1. hydrogen adatom on CO-precovered ruthenium (0001) (3.8 × 10¹⁴ CO per cm²), 1.59 nm² cell: optB88-vdW//rev-vdW-DF2 (remark: the same calculation in rev-vdW-DF2 missed its lab check on clean surfaces) formation energy (against H2(g)) -0.50 eV
2. substitutional F at the O site in low-density amorphous InGaZnO4 (ρ = 5.24 g/cm³), at an O site originally bonded to Zn at 2.00 Å, In at 2.04 Å, In at 2.05 Å, Fermi level at the conduction band minimum, against ½F2 and ½O2: HSE06 (relaxed in HSE06) (remark: a learned potential made the glass; not checked against measurements; one site in one model) formation energy (charge +1) -1.02 eV, formation energy (charge -1) -0.11 eV
3. CC(O)CCO on the (321) surface of molybdenum: rev-vdW-DF2 (remark: this method missed its lab check) formation energy (against CH4(g), H2O(g) and H2(g)) 3.29 eV
4. RhO(EtCp) adsorbed on Rh(211): r2SCAN+rVV10//rev-vdW-DF2 (remark: the same calculation in rev-vdW-DF2 missed its lab check; a bond is so stretched that an adsorbate may be little more than its pieces; the slab's lower magnetic state isn't used) formation energy (against Rh(s), CH4(g), H2O(g) and H2(g)) 5.30 eV
5. Si/Ti-terminated Ti5Si3(0001) with adsorbed SiCl2OCH(CH3)2: rev-vdW-DF2 (remark: this method missed its lab check; the program warned about an electronic state) formation energy (against CH4(g), H2O(g), SiH4(g), HCl(g) and H2(g)) -3.31 eV
6. Ir(cyclo[CH2CHCHCHCHCH]) adsorbed on Ir(211): rev-vdW-DF2 (remark: this method missed its lab check) formation energy (against Ir(s), CH4(g) and H2(g)) 3.95 eV
7. Ta(N(CH3)2)4(NH2) adsorbed on N-terminated ε-TaN(10-11): rev-vdW-DF2 (remark: this method missed its lab check; some starts fell apart, so it may be short-lived) formation energy (against Ta(s), CH4(g), NH3(g) and H2(g)) 2.66 eV